First-principles data

crystal & symmetry & system & functional & remark & result \\
\hline
AgC2N3 & Pnma & As substituting for C (site 2 of 2), 1 in 16 & DFT-r2SCAN & - & unit-cell edge length a 16.48 Å; b-axis lattice constant 3.574 Å; lattice parameter c 6.076 Å; average bond length at the dopant site (2 nearest neighbors) 1.767 Å; relative variation of the volume per atom 2.409 % \\
LaScGeO5 & C2/c, monoclinic & - & DFT-r2SCAN & - & formation energy from the elements -3.13 eV per atom \\
BaMg6Sn2 & P4/mmm & Li substituting for Mg (14-fold site), 1 in 24 & DFT-HSE06 & - & average DOS within approximately ±0.4 eV of the Fermi level 0.272 states/eV per atom \\
wolframite-type gallium tantalate & - & (010) surface plane, 5.6-Å-thick slab & DFT-PBEsol & doubtful: the cells may differ in a second way, such as a distortion that only some of them made, so their differences needn't come from the stated change & surface energy 0.71 J m-2 \\
Co2PtSi2 & P4/mbm & (100) surface, 6.6 Å film & DFT-r2SCAN & - & surface energy 1.86 J m-2 \\
Zr3NbSe8 & R-3m & sheet, 2 layers & DFT (LDA) & - & vacuum work function 5.43 eV \\
La6Ir2PtNi & R3, rhombohedral & neutral Va_Ir (next to 6 La and 1 Ni), supercell size: 30 atoms, reference: pure elements & DFT-HSE06 & doubtful: it includes the strain energy of another functional's geometry & E_f 1.82 eV \\
Ba4PdSeI2 & P2/m, monoclinic & neutral Va_Pd, supercell size: 32 atoms, reference: pure elements & DFT-r2SCAN & - & E_f 1.56 eV \\
YScN2 & R-3m & (10-10) surface, 6.7 Å film & r2SCAN+SOC & doubtful: it includes the strain energy of another functional's geometry & surface energy 2.98 J m-2 \\
CaCu2Al & - & (11-20)-oriented slab, approximately 10 Å thick, with Si on the outermost Al sites & vdW-DF-cx & - & vacuum work function 3.43 eV \\
Mg2InN & P63/mmc, hexagonal & (11-20) surface plane, 6.4-Å-thick slab & PET-OMAD-S (machine-learned potential) & doubtful: the cells may differ in a second way, such as a distortion that only some of them made, so their differences needn't come from the stated change & surface energy 1.20 J m-2 \\
PtAuGa2 & P-3m1, trigonal & Pd_Au, 1 out of 9 & DFT-r2SCAN & - & ΔE_sub -0.70 eV \\